According to optB88-vdW//rev-vdW-DF2, the reaction Al(C2H5)2F* → Al(C2H5)F* + C2H5* on Al-terminated D023-ZrAl3(110) (remark: this method puts whole depositions too far uphill) has a reaction energy (each species adsorbed separately) of -0.07 eV.

According to HSE06 on r2SCAN geometries, an O atom (bonded to 4 In; 3.55 Å from the defect) at an O vacancy (charge +2; the missing O was bonded to 3 In and 1 Ga; nearest metals In at 2.0 Å, In at 2.0 Å, Ga at 2.2 Å, In at 2.6 Å and Ga at 3.7 Å) in amorphous In-Ga oxide (In:Ga = 3:1) (remark: such values missed their lab check; a learned potential made the glass) has a quadrupole coupling C_Q of ¹⁷O of -3.56 MHz.

At the r²SCAN level, a Zn atom (bonded to 5 O; 3.16 Å from the defect) at an O vacancy holding one H (charge -1; as H on metal; the missing O was bonded to 3 In; nearest metals In at 1.9 Å, In at 2.2 Å, In at 2.2 Å, Zn at 3.5 Å and Zn at 3.5 Å) in amorphous multicomponent oxide with In, Ga and Zn cations in a mole ratio of 3:1:2 (remark: such values missed their lab check; a learned potential made the glass; it may ionize in a larger cell; metals trap two of the electrons, and in HSE06 such forms are almost never as stable as charge +1; includes a lasting rearrangement of the glass; the sign means little, as η is near 1) shows a quadrupole coupling C_Q of ⁶⁷Zn of -6.8 MHz and a field-gradient asymmetry η of 0.98.

According to PBE0-D3(BJ)/SMD//B3LYP-D4, the cleavage of the Nb–O bond by H₂O₂ (O–O bond retained) in water for the NbO(OH)₂-ONbO(OH)₂ cluster model of Nb₂O₅ (1 M etchant, 3 more waters treated explicitly, bond from the metal to the incoming group forms first) (remark: this method missed its lab check; includes the metal's uptake of water; the metal may hold too few waters; forms with a further bridge, which can be much lower, were left out) has a Gibbs energy of the reactant complex relative to the separated reactants (25 °C) of -7.7 kJ/mol, a Gibbs energy of the second intermediate relative to the separated reactants (with the bond whole and a new group other than water on the metal, 25 °C) of -4.7 kJ/mol and a Gibbs energy of the third transition state relative to the separated reactants (H transfer, 25 °C) of -5.0 kJ/mol.

At the r2SCAN on PBEsol geometries level, Ta₇₂C₁₈N₁₀ with an amorphous structure (prepared by the melt-quenching technique) (remark: a learned potential made the glass) shows a density of states at the Fermi level of 0.48 states/(eV atom).

According to HSE06-D3(BJ)//r2SCAN+rVV10, the etch step (*N)2(*NH)SiF + F2(g) → (*N)2SiF2···*NHF (F2 adding across the Si-N back bond (to *NH)) on amorphous Si₃N₄ surface with 4.3 F/nm² and 4.3 NH/nm² (at the reacting Si, whose initial neighbours F, N, N and N sit at 1.59, 1.69, 1.80 and 1.84 Å, lateral cell area 1.16 nm²) (remark: not checked against measurements; one patch of a glass that a learned potential made; one site of one small amorphous model; the surface is metastable, as it has a lower form) has a reaction energy (from the separated reactants to the product, at the best site found) of -2.03 eV.

At the r2SCAN with HSE06 band edges level, Ag on Al's site in YAl3N4 in Cm (an ordered alloy, on the 2a site with 4 N neighbours at a mean 1.96 Å) (remark: a further charge may be stable) shows a lowest stable charge of -2 e.

At the r2SCAN+rVV10 level, the band of the umbrella of CH3 bonded to C (mixed with the wag of CH2 bonded to C and N; 3 modes per cell) at the reacting site after the step O-SiMe3* + SiH2(NEt2)2 → O-SiH2(NEt2)* + SiMe3(NEt2) (earlier: SiMe3(NMe2) binds at O-H and loses NMe2 as HNMe2) on alpha-cristobalite SiO₂ (101) surface carrying 4.9 × 10¹⁴ single silanols/cm² (supercell cross-section 1.6 nm²) (remark: such values missed their lab check in r2SCAN+rVV10; the product may have lower forms) shows a harmonic wavenumber of the band's lowest mode of 1391 cm-1 and a harmonic wavenumber of the band's highest mode of 1403 cm-1.

According to RPBE//rev-vdW-DF2, SiH₃N(CH₃)₂(ads) → SiH₂N(CH₃)₂(ads) + H(ads) on MoSi₂(112) (tetragonal, Si termination, I precoverage 5.6 nm⁻²) (cell cross-section 1.24 nm^2) (remark: the surface itself rearranges; the layer rearranges into a higher form than its reference, and a lower one may exist; the search may have missed a lower arrangement of the layer; the reactant is unbound in this method, so this means little) has an activation barrier from the adsorbed reactant of 0.49 eV.

At the r²SCAN level, an In atom (bonded to 6 O at 2.15 to 2.26 Å) in amorphous In-Ga oxide (In:Ga = 1:1) (defect-free, quenched sample 6) (remark: such values missed their lab check, which had only other elements; a learned potential made the glass) shows a quadrupole coupling C_Q of ¹¹⁵In of 210 MHz and a field-gradient asymmetry η of 0.20.

At the LAK on r2SCAN geometries level, AlSb (F-43m) with Zn on 3.12% of the Al sites (5.4×10²⁰ cm⁻³) (periodic array of neutral dopants, at the undoped r2SCAN+rVV10 lattice, no spin-orbit coupling) (remark: the same calculation in HSE06 missed its lab check) shows an optical effective mass (undoped host with as many holes in rigid bands) of 0.421 m_e and a unscreened plasma energy (undoped host with as many holes in rigid bands) of 1.32 eV.

At the RPBE level, a single Ti adatom at a square-microfacet (A-type) step on the Rh(111) surface (remark: the same calculation in r2SCAN+rVV10 missed its lab check on barriers) shows a hopping barrier on the upper terrace of 0.282 eV, a hopping barrier along the step's foot of 0.445 eV, a barrier for descending the step by a hop, from its upper edge of 0.692 eV, a Ehrlich-Schwoebel barrier by a hop (descent saddle less terrace saddle) of 0.669 eV, a barrier for descending the step by exchange, from its upper edge of 0.312 eV and a Ehrlich-Schwoebel barrier by exchange (descent saddle less terrace saddle) of 0.289 eV.

According to r2SCAN+rVV10, the reaction Si-N + H2S → Si-SH + H-N of one molecule with one Si-N bond in SiOCN glass (H atomic fraction 11%, model stoichiometry Si₄₀O₄₀N₁₈C₁₀H₁₄) (TS, typical Si–N bond of 1.74 Å, attacked Si: 2 O, 2 N, leaving N: 3 Si at 107°, 124° to the bond) (remark: the glass is a bond-switching model) has a distance from the attacked Si to the leaving N of 1.95 Å, a distance from the attacked Si to the molecule's S of 2.69 Å, a distance from the molecule's S to the transferred H of 1.83 Å and a distance from the leaving N to the transferred H of 1.08 Å.

At the r2SCAN + one-dimensional multiphonon theory with HSE06 coupling level, Crᵢ–Zn_Si in diamond cubic Si in Fd-3m, cubic (net magnetization 3 μB (q = +1), 4 μB (q = 0)) (remark: from an extrapolated curve; other routes probably dominate; depends on where the coupling is taken; such values missed their lab check badly, and real capture can be far faster) shows a direct multiphonon capture cross-section at 300 K (hole capture at charge 0) of 4.4e-18 cm².

At the BEEF-vdW on rev-vdW-DF2 geometries level, an ordered monolayer of the carboxylic acid C12H24O3 (R-COOH → RCOO* + H*, R = 11-hydroxyundecyl, H* on a surface anion) on bare AlN(10-10) (remark: this kind of calculation missed its lab check) shows a packing density with the lowest energy per molecule (out of 2.59, 3.24 and 4.32) of 3.24 molecules/nm².

At the RPBE at r2SCAN's lattice level, Hᵢ–v_O in cubic Sc₂O₃ in Ia-3, cubic (charge 0, C1 symmetry, local vibrational mode: the highest of 2) (remark: the H fills the vacancy) shows a harmonic wavenumber of 1274 cm-1.

According to binary-encounter-Bethe (BEB) theory on G0W0 levels//ωB97X-D3(BJ), gaseous GeCl3(SMe) (name: trichloro(methanethiolato)germane) (remark: not checked against measurements) has a total electron-impact ionization cross section at 100 eV of 18.8 Å², a total electron-impact ionization cross section at 200 eV of 14.4 Å², a total electron-impact ionization cross section at 500 eV of 8.14 Å² and a total electron-impact ionization cross section at 1000 eV of 4.86 Å².

At the optB88-vdW//rev-vdW-DF2 level, CH₃OH on ZrSi₂(021) (axes c < a < b), Si termination (remark: the same calculation in rev-vdW-DF2 missed its lab check) shows an adsorption energy (negative if bound) of -0.77 eV and a formation energy (against CH4(g), H2O(g) and H2(g)) of 0.38 eV.

According to HSE06 on r2SCAN+rVV10 geometries, rutile TiO2 with 2 Al for Ti and 1 Mo for Ti in 16 formula units (lowest arrangement found, stress-free, space group Cm) (remark: not checked against measurements) has a theoretical band gap of 3.04 eV.

At the HSE06-D3(BJ)//r2SCAN+rVV10 level, the reaction Mn* + Cl* + CH3COOH(g) → Mn(CH3COO)* + HCl(g) at a top Mn atom (originally bonded to 5 Cl) on MnCl2(10-14) (1.58 nm² cell) (remark: not checked against measurements) shows a reaction energy of the ligand's uptake of 0.15 eV.

At the r²SCAN level, substitutional Cl at the O site in amorphous InGaZnO₄ quenched at 270 K/ps (remark: a learned potential made the glass; not checked against measurements; some of its traps are shallow in r2SCAN, and may ionise in a larger cell) shows a standard deviation over sites of the transition level (+1/-1) of 0.18 eV.

At the rev-vdW-DF2 level, NH3 adsorbed on Ir(211) precovered with 12.8 F per nm² (1.09 nm² cell) (remark: the layer rearranges into a higher form than its reference, and a lower one may exist) shows a shortest bond from adsorbate N to surface Ir of 2.12 Å and a longest N-H bond length within the adsorbate of 1.04 Å.

At the r²SCAN level, Ti_Zr–Mg_Zr in monoclinic ZrO₂ (net charge 0 e) (remark: such values missed their lab check) shows an initial-state O 1s binding-energy shift from the perfect crystal (one atom 3.0 Å from the defect's centre) of 2.33 eV, an initial-state O 1s binding-energy shift from the perfect crystal (one atom 3.2 Å from the defect's centre) of -0.09 eV, an initial-state O 1s binding-energy shift from the perfect crystal (one atom 3.3 Å from the defect's centre) of -0.09 eV, an initial-state O 1s binding-energy shift from the perfect crystal (one atom 3.6 Å from the defect's centre) of -0.08 eV, an initial-state O 1s binding-energy shift from the perfect crystal (one atom 3.8 Å from the defect's centre) of -0.18 eV and an initial-state O 1s binding-energy shift from the perfect crystal (one atom 4.1 Å from the defect's centre, the lower in value of 2 sorts there) of -0.37 eV.

At the HISS level, interstitial O near the interface of Al2O3 on 4H-SiC(0001) (0.4 Å into the amorphous Al2O3 from interface 2, the C face, (000-1), of 4H-SiC against Al2O3, bonded to 1 C + 2 Si at charge +2, bonded to 1 Al + 1 C at charge -2) (remark: one site in one model; a metastable level in HSE06; its depth differs with its charge; the same calculation in HSE06 missed its lab check) shows a transition level above valence band of 4H-SiC (+2/+1) of 1.17 eV.